Computed values

Formula, Space group, System, Theory, Remark, Work function [eV]
(110) WRu₃Si₂ surface, "P4/mmm, #123", slab thickness = 8.1 Å, PBEsol, -, 4.85
(010) Pd₄CuSn surface, "C2/m, #12", slab thickness = 8.6 Å, r²SCAN, -, 4.37
(110) Ba₄Mg₅Y surface, "P4/mmm, #123", slab thickness = 11.6 Å, PBEsol, -, 2.63
(001) Ir₃Co₄ surface, "I4/mmm, #139", slab thickness = 12.2 Å, r²SCAN, -, 5.07
HfZrTaS₆, "P312, #149", "freestanding sheet, 1L nanosheet", r2SCAN+D3(BJ), -, 5.28
(001) LaPdSn₂ surface, "Cmcm, #63", slab thickness = 4.6 Å, PBEsol, -, 4.25
(100) Ag₄Zn₅ surface, "I4/mmm, #139", slab thickness = 16.5 Å, r2SCAN+SOC, -, 4.18
(100) TiIrAl₂ surface, "I4̄m2, #119", slab thickness = 9.7 Å, HSE06, -, 4.39
CrB4, Pnnm, "(001) surface, 5.7 Å film", r2SCAN+rVV10, -, 4.75
(100) Zr₃Fe surface, "Cmcm, #63", slab thickness = 8.1 Å, HSE06, doubtful, 3.24
NbV4Mn5, P4/mmm, "(101) surface, 5.6 Å film", HSEsol, -, 3.97
(001) CoSn₄ surface, "I4₁/acd, #142", slab thickness = 17.3 Å, r²SCAN, -, 4.50
(100) Hf₅NbIn₂ surface, "I4/mmm, #139", slab thickness = 6.5 Å, HSE06, -, 4.05
(001) Sc₂ZrN₃ surface, "Immm, #71", slab thickness = 4.8 Å, HSE12s, -, 2.25
(100) HfRuSi surface, "Pnma, #62", slab thickness = 15.9 Å, r²SCAN, -, 4.74
(0001) Y₂Pd₆B surface, "R3̄m, #166", slab thickness = 9.3 Å, r²SCAN, -, 4.36
FeCoNi4, Pmm2, "(110) surface, 6.0 Å film", r2SCAN+rVV10, -, 5.05
(110) ScIrBi surface, "F4̄3m, #216", slab thickness = 9.0 Å, r²SCAN, -, 3.93
(110) Ba₂ZnSn surface, "Fm3̄m, #225", slab thickness = 5.8 Å, sX-LDA, doubtful, 2.67
cobalt(II) selenide, -, "point defect As_{Se} in a sheet, 1-in-18 replacement", LDA, -, 4.47
(001) Ti₂Pt₃ surface, "Cmcm, #63", slab thickness = 9.2 Å, r2SCAN+SOC, -, 4.59
Sr₂Rh, -, "thin film exposing the (111) face, ≈8 Å thick, Sr → La substitution at the outermost Sr sites", HSE06, -, 2.69
(101̄0) HfCrP surface, "P6̄2m, #189", slab thickness = 22.7 Å, PBEsol, -, 4.02
(112̄0) Ba₂MgAu surface, "R3m, #160", slab thickness = 14.2 Å, r²SCAN, -, 2.68
Sc5BiSe4, Immm, "(001) surface, 9.7 Å film", HSE06, -, 3.15
(010) Fe₃B₄ surface, "Immm, #71", slab thickness = 7.4 Å, GAM, doubtful, 5.05
(010) Pd₂Se₃ surface, "Pbcn, #60", slab thickness = 13.0 Å, HSE06, -, 5.65
WTi2O6, -, "(10-10) film, about 13 Å thick (on the ordered crystal's own axes), with Mo for the outermost Ti", MS0, doubtful, 3.23
(101) MgLa₂Cu₂ surface, "P4/mbm, #127", slab thickness = 5.2 Å, r²SCAN, -, 2.67
(101̄0) Mn₅Ir surface, "P6̄2m, #189", slab thickness = 15.1 Å, HSE06, -, 4.47
(100) YScGa surface, "P4/nmm, #129", slab thickness = 8.5 Å, LDA, -, 2.46
(010) NbMoAl₆ surface, "C2/m, #12", slab thickness = 9.7 Å, HSE06, -, 4.48